Simulation summary

crystal & system & theory & remark & 0 K thermochemical threshold energy [eV] \\
\hline
gas-phase dissociative electron attachment e⁻ + InH(OMe)2 → In(OMe)2 + H⁻ & - & r2SCAN-D4//ωB97X-D3(BJ) & not checked against measurements & 2.00 \\
electron-impact ion-pair formation from gas-phase HfCl3Br giving HfCl2Br⁺ and Cl⁻ & - & CCSD(T)//ωB97X-D3(BJ) & not checked against measurements & 9.40 \\
GaH3⁻ + AsH3 channel of dissociative attachment to GaH3(AsH3) in the gas phase & - & PBE0-D3(BJ)//ωB97X-D3(BJ) & not checked against measurements & 0.07 \\
electron-impact ion-pair formation from gas-phase COS giving CO⁺ and S⁻ & - & r2SCAN-D4//ωB97X-D3(BJ) & not checked against measurements & 15.35 \\
gas-phase dissociative electron attachment e⁻ + AcOnBu → CH3CH2CH2CH2OCO⁻ + CH3 & parent molecule: butyl acetate & PBE0-D3(BJ)//ωB97X-D3(BJ) & not checked against measurements & 2.78 \\
the gas-phase dissociative electron attachment e⁻ + Cu(acac)(N2) → Cu(N2)⁻ + acac & acac: acetylacetonato & PBE0-D3(BJ)//ωB97X-D3(BJ) & not checked against measurements & 2.94 \\
the gas-phase ion-pair formation e⁻ + [GaI3]2 → GaI3⁺ + GaI3⁻ + e⁻ & - & B2GP-PLYP-D3(BJ)//ωB97X-D3(BJ) & not checked against measurements & 8.17 \\
electron-impact ion-pair formation from gas-phase Si(SiCl3)Cl2 yielding SiCl2⁺ and SiCl3⁻ & - & B2GP-PLYP-D3(BJ)//ωB97X-D3(BJ) & not checked against measurements & 8.26 \\
gas-phase dissociative electron attachment e⁻ + AlH2(iBu) → AlH(iBu) + H⁻ & - & PBE0-D3(BJ)//ωB97X-D3(BJ) & not checked against measurements & 2.78 \\
gas-phase electron-impact dissociative ionization e + SiCl2(NH2)2 → SiCl(NH2)2⁺ + Cl + 2e & - & B2GP-PLYP-D3(BJ)//ωB97X-D3(BJ) & not checked against measurements & 11.01 \\
gas-phase EI fragmentation pathway LaH3 + e⁻ → LaH2 + H⁺ + 2e⁻ & - & PBE0-D3(BJ)//ωB97X-D3(BJ) & not checked against measurements & 16.42 \\
the gas-phase dissociative ionization e⁻ + TaCl3(OiPr) → TaCl3⁺ + OiPr + 2 e⁻ & - & ωB97M-V//ωB97X-D3(BJ) & not checked against measurements & 12.24 \\
gas-phase dissociative ionization e⁻ + AlMe(CF3) → Al(CF3)⁺ + CH3 + 2 e⁻ & - & B2GP-PLYP-D3(BJ)//ωB97X-D3(BJ) & not checked against measurements & 10.44 \\
gas-phase ion-pair formation e⁻ + GaHEt → GaEt⁺ + H⁻ + e⁻ & - & ωB97M-V//ωB97X-D3(BJ) & not checked against measurements & 8.23 \\
gas-phase ion-pair formation e⁻ + MoMe → Mo⁺ + CH3⁻ + e⁻ & - & B2GP-PLYP-D3(BJ)//ωB97X-D3(BJ) & not checked against measurements & 9.12 \\
gas-phase dissociative ionization e⁻ + GaMe(NH2) → GaMe + NH2⁺ + 2 e⁻ & - & CCSD(T)//ωB97X-D3(BJ) & not checked against measurements & 13.23 \\
electron-impact ion-pair formation from gas-phase CF2ClI giving CF2Cl⁺ and I⁻ & - & PBE0-D3(BJ)//ωB97X-D3(BJ) & not checked against measurements & 7.58 \\
the gas-phase dissociative ionization e⁻ + Ta(NtBu)(NEtMe)2 → Ta(NtBu)(NEtMe)⁺ (rearranged) + NEtMe + 2 e⁻ & - & ωB97M-V//ωB97X-D3(BJ) & not checked against measurements & 9.79 \\
gas-phase EI fragmentation pathway GaHCl2 + e⁻ → GaCl2 + H⁺ + 2e⁻ & - & r2SCAN-D4//ωB97X-D3(BJ) & not checked against measurements & 16.77 \\
electron-impact ion-pair formation from gas-phase TiBr4 giving TiBr3⁺ and Br⁻ & - & r2SCAN-D4//ωB97X-D3(BJ) & not checked against measurements & 8.57 \\
electron-impact ion-pair formation from gas-phase GeBr2I giving GeBr2⁺ and I⁻ & - & ωB97M-V//ωB97X-D3(BJ) & not checked against measurements & 7.47 \\
reaction MoO2Cl2(OH2)(g) + e⁻ → MoO2Cl(OH2)⁻(g, weakly bound fragment complex) + Cl(g) & - & B2GP-PLYP-D3(BJ)//ωB97X-D3(BJ) & not checked against measurements; a ground state's spin is unsure & 1.98 \\
gas-phase ion-pair formation e⁻ + InMe2(O2CH) → InMe(O2CH)⁺ + CH3⁻ + e⁻ & - & B2GP-PLYP-D3(BJ)//ωB97X-D3(BJ) & not checked against measurements & 9.52 \\
the gas-phase dissociative ionization e⁻ + FeF2(CO)4 → FeF(CO)4⁺ + F + 2 e⁻ & - & PBE0-D3(BJ)//ωB97X-D3(BJ) & not checked against measurements; a ground state's spin is unsure & 10.98 \\
gas-phase dissociative ionization e⁻ + GaH(NMe3) → GaH + NMe3⁺ + 2 e⁻ & - & r2SCAN-D4//ωB97X-D3(BJ) & not checked against measurements & 8.13 \\
gas-phase dissociative electron attachment e⁻ + Ga(allyl)Me2 → Ga(allyl)Me + CH3⁻ & - & B2GP-PLYP-D3(BJ)//ωB97X-D3(BJ) & not checked against measurements & 3.18 \\
the gas-phase dissociative ionization e⁻ + MoCp(NO) → MoCp⁺ + NO + 2 e⁻ & - & B2GP-PLYP-D3(BJ)//ωB97X-D3(BJ) & not checked against measurements; a ground state's spin is unsure & 8.88 \\
gas-phase dissociative ionization e⁻ + SiH3Me → SiH3⁺ + CH3 + 2 e⁻ & - & ωB97M-V//ωB97X-D3(BJ) & not checked against measurements & 11.79 \\
the gas-phase dissociative electron attachment e⁻ + MnCp → Mn + Cp⁻ & - & B2GP-PLYP-D3(BJ)//ωB97X-D3(BJ) & not checked against measurements & 0.52 \\
the gas-phase ion-pair formation e⁻ + tBu-dad → (CH3)3CNCHCHNC(CH2)(CH3)2⁺ (rearranged) + H⁻ + e⁻ & parent molecule: 1,4-di-tert-butyl-1,4-diazabutadiene & PBE0-D3(BJ)//ωB97X-D3(BJ) & not checked against measurements & 8.10 \\
the gas-phase dissociative ionization e⁻ + SeO2(OH) → SeO(OH) + O⁺ + 2 e⁻ & - & ωB97M-V//ωB97X-D3(BJ) & not checked against measurements & 16.22 \\
the gas-phase dissociative ionization e⁻ + TiF4(NCMe) → TiF4 + MeCN⁺ + 2 e⁻ & NCMe: acetonitrile & ωB97M-V//ωB97X-D3(BJ) & not checked against measurements & 12.38 \\